DFT results

Formula  Symmetry  Case  Functional  Remark  Result
Pt2SnS6  C2/m  Cl on the S site, site 4i at 0.33 0 0.9  r²SCAN+rVV10 with HSE06 band edges  further charges may be stable  transition level above valence band (+1/0) 1.30 eV; transition level below conduction band (+1/0) 0.63 eV
chalcopyrite copper aluminum diselenide  -  Mg on the Al site  r²SCAN with HSE06 band edges  -  transition level above valence band (0/-1) 0.11 eV; transition level below conduction band (0/-1) 2.17 eV
K3B6O10Br  R3m  Br-on-O antisite defect, site 9b at 0.22 0.78 0.49  hybrid DFT (HSE06)  -  transition level above valence band (+1/-1) 4.21 eV; transition level below conduction band (+1/-1) 2.44 eV
monoclinic gallium oxide  -  complex formed by Zn on the Ga site and Li on the Ga site  PBE0  the host may rearrange around Li_Ga–Zn_Ga(+1)  transition level above valence band (+1/0) 1.50 eV
Sr2ZnP2  Ibam  Zn-on-P antisite defect  hybrid DFT (HSE06)  further charges may be stable  transition level above valence band (0/-1) 1.26 eV; transition level below conduction band (0/-1) 0.14 eV
Mg2GaSbN4  Pmn2_1  Sb vacancy  r²SCAN with HSE06 band edges  -  transition level above valence band (+3/+2) 1.23 eV; transition level below conduction band (+3/+2) 1.41 eV; transition level above valence band (+2/+1) 1.48 eV; transition level below conduction band (+2/+1) 1.16 eV
Dy3AgGeS7  P6_3  Sb on the Ge site  r²SCAN with HSE06 band edges  4f levels left out  transition level above valence band (+1/0) 1.67 eV; transition level below conduction band (+1/0) 1.26 eV; transition level above valence band (0/-1) 1.81 eV; transition level below conduction band (0/-1) 1.11 eV
hafnon (hafnium silicate)  -  complex formed by Ti on the Hf site and B on the Si site  DFT (r2SCAN)  -  transition level above valence band (0/-1) 0.42 eV; transition level above valence band (-1/-2) 3.89 eV; transition level above valence band (-2/-3) 5.69 eV
alpha-Al2O3  R-3c  O vacancy  hybrid DFT (HSE06)  -  transition level above valence band (+2/+1) 3.46 eV; transition level below conduction band (+2/+1) 4.64 eV; transition level above valence band (+1/0) 4.05 eV; transition level below conduction band (+1/0) 4.05 eV; transition level above valence band (0/-2) 7.89 eV; transition level below conduction band (0/-2) 0.22 eV
Ag2CdSiSe2S2  C2  N on the S site  hybrid DFT (HSE06)  -  transition level above valence band (0/-1) 0.44 eV; transition level below conduction band (0/-1) 1.28 eV
C (carbon)  Fd-3m  complex formed by interstitial H and interstitial H  DFT (r2SCAN)  at or just beyond a band edge in HSE06  transition level above valence band (+2/0) -0.45 eV
CaAs2O6  P-31m  Cl on the O site  r²SCAN with HSE06 band edges  -  transition level above valence band (+1/0) 4.50 eV; transition level below conduction band (+1/0) 1.21 eV; transition level above valence band (0/-1) 4.63 eV; transition level below conduction band (0/-1) 1.08 eV
LaAgOS (lanthanum silver oxysulfide)  P4/nmm  S vacancy  r²SCAN with HSE06 band edges  further charges may be stable; The perfect crystal gains by a distortion that a defect or a carrier set off in another calculation, so it is probably unstable at 0 K, and these numbers are for the undistorted form  transition level above valence band (+2/+1) 0.84 eV; transition level below conduction band (+2/+1) 1.53 eV; transition level above valence band (+1/0) 0.84 eV; transition level below conduction band (+1/0) 1.53 eV
cubic perovskite barium stannate  -  Sb on the Sn site  r²SCAN with HSE06 band edges  further charges may be stable; Its formation energy is below zero at every Fermi level, so either the crystal takes up this defect in bulk, or a competing phase that would limit it isn't listed  transition level above valence band (+1/0) 2.50 eV; transition level below conduction band (+1/0) 0.01 eV
HfO2 (hafnium oxide)  Pca2_1  complex formed by Si on the Hf site and F on the O site  hybrid DFT (HSE06)  some electrons of F_O–Si_Hf(-3) may be the host's own; some electrons of F_O–Si_Hf(-5) may be the host's own; F_O–Si_Hf(-5) may not be converged; the host may rearrange around F_O–Si_Hf(-5)  transition level above valence band (-3/-5) 5.64 eV; transition level below conduction band (-3/-5) 0.44 eV
Bi3GaS6  Cmc2_1  S-on-Ga antisite defect  DD-RSH-CAM  further charges may be stable  transition level above valence band (+3/-1) 1.14 eV; transition level below conduction band (+3/-1) 0.98 eV
AlN (aluminum nitride)  -  complex formed by interstitial N and Ge on the Al site  PBE0  -  transition level above valence band (+2/+1) 1.72 eV; transition level above valence band (+1/0) 2.29 eV; transition level above valence band (0/-2) 4.91 eV
InGa2N3  Cmc2_1  In vacancy  hybrid DFT (HSE06)  further charges may be stable  transition level above valence band (+3/+1) 0.78 eV; transition level below conduction band (+3/+1) 1.38 eV; transition level above valence band (+1/0) 0.81 eV; transition level below conduction band (+1/0) 1.35 eV; transition level above valence band (0/-1) 1.25 eV; transition level below conduction band (0/-1) 0.92 eV
ordered CuAlTe0.5Se1.5  C2  Te vacancy  DD-RSH-CAM  -  transition level above valence band (+2/0) 0.67 eV; transition level below conduction band (+2/0) 2.03 eV; transition level above valence band (0/-1) 2.03 eV; transition level below conduction band (0/-1) 0.67 eV; transition level above valence band (-1/-2) 2.14 eV; transition level below conduction band (-1/-2) 0.57 eV
Y3O4Br  Cmcm  O vacancy, site 4c at 0 0.57 0.25  hybrid DFT (HSE06)  -  transition level above valence band (+2/+1) 3.03 eV; transition level below conduction band (+2/+1) 2.75 eV; transition level above valence band (+1/0) 4.19 eV; transition level below conduction band (+1/0) 1.58 eV
Sr3Te2S  I4/mmm  N on the S site  hybrid DFT (HSE06)  -  transition level above valence band (+3/+2) 0.06 eV; transition level below conduction band (+3/+2) 2.44 eV; transition level above valence band (0/-1) 1.11 eV; transition level below conduction band (0/-1) 1.40 eV
Zn2P2S6 (zinc phosphorus trisulfide)  C2/m  N on the S site, site 8j at 0.25 0.33 0.25  r²SCAN+rVV10 with HSE06 band edges  further charges may be stable  transition level above valence band (+1/-1) 0.53 eV; transition level below conduction band (+1/-1) 2.65 eV
ordered In0.25Ga1.75O3  P-1  interstitial In  r²SCAN with HSE06 band edges  further charges may be stable  transition level above valence band (+1/0) 3.90 eV; transition level below conduction band (+1/0) 0.03 eV
NaPO3NH3  P63  N on O's site  r²SCAN with HSE06 band edges  -  transition level above valence band (+1/0) 1.39 eV; transition level below conduction band (+1/0) 5.68 eV; transition level above valence band (0/-1) 2.29 eV; transition level below conduction band (0/-1) 4.77 eV